First-principles data

Formula  System  Theory  Remark  Electric quadrupole coupling constant C_Q of the O-17 nucleus [MHz]  η_Q
low-density amorphous InGaZnO4 (4.75 g/cm³)  O atom (bonded to 1 In, 1 Ga and 2 Zn; 2.70 Å from the defect) at interstitial H (charge -1; as H on metal; nearest metals Zn at 1.6 Å, In at 2.1 Å, Zn at 2.1 Å, Ga at 3.0 Å and In at 3.2 Å)  DFT (r2SCAN)  such values missed their lab check; a learned potential made the glass; usually not the lowest form at this charge  2.91  0.35